Crystal  Symmetry  System  Method  Remark  Result
beta-Si3N4  -  C_N-V_N complex, 3-fold Si-coordinated N site (mean distance 1.74 Å) and 3-fold Si-coordinated N site (mean distance 1.74 Å), total magnetic moment 0 μB for q = -2 and 1 μB for q = -3  HISS + one-dimensional multiphonon theory with HSE06 coupling  the pair isn't bound at some charges; the repulsion is overstated; depends on where the coupling is taken; such values missed their lab check badly, and real capture can be far faster  direct NMP electron capture cross section, 300 K, charge state -2 2.1e-23 cm²
alpha-Al2O3  R-3c  C_O-V_O complex, total spin moment of 1 μB in the -1 charge state and 0 μB in the -2 charge state, with a metastable structure in the -1 charge state  DD-r²SCAN + one-dimensional multiphonon theory with HSE06 coupling  such values missed their lab check badly, and real capture can be far faster  direct NMP electron capture cross section, 300 K, charge state -1 1.4e-24 cm²